DFT results

Ta3W5 (Pmmm) by MACE-MPA-0 (machine-learned potential) → formation energy -0.09 eV per atom
Ru<sub>3</sub>VTa<sub>2</sub>Si<sub>3</sub> (Amm2, orthorhombic) by DFT-PBEsol → formation energy -0.62 eV per atom
ordered Ta<sub>0.5</sub>Nb<sub>0.5</sub>W (F-43m, cubic) by DFT-PBEsol → formation energy -0.07 eV per atom
Mg<sub>4</sub>Cl<sub>5</sub>F<sub>3</sub> (P-43m, cubic) by PET-MAD-S 1.6 (machine-learned potential) → formation energy -2.30 eV per atom
VNa<sub>2</sub>F<sub>6</sub> (C2/m, monoclinic) by BLYP (remark: doubtful: it includes the strain energy of another functional's geometry) → formation energy -2.93 eV per atom
HgSO<sub>4</sub> (F-43m, cubic) by DFT-r2SCAN → formation energy -0.93 eV per atom; vs experimental value: HgSO4 (orthorhombic, Pmn21): formation enthalpy = -704 kJ/mol
CGe<sub>4</sub>Si<sub>7</sub> (Cm, monoclinic) by DFT-r2SCAN → formation energy 0.19 eV per atom
SnSi<sub>3</sub>CGe<sub>3</sub> (Pmm2, orthorhombic) by DFT-r2SCAN (remark: doubtful: it includes the strain energy of another functional's geometry) → formation energy 0.19 eV per atom
WNb3Mo2C3 (P3m1) by PET-OMat-S (machine-learned potential) → formation energy -0.31 eV per atom
BaNa2S2 (P-3m1) by DFT-PBEsol → formation energy -1.50 eV per atom
CuNiRu<sub>2</sub> (R-3m, rhombohedral) by DFT-PBEsol → formation energy 0.23 eV per atom
HgMg<sub>5</sub>Se<sub>2</sub>Te<sub>4</sub> (P3m1, trigonal) by PET-MAD-S 1.6 (machine-learned potential) → formation energy -1.04 eV per atom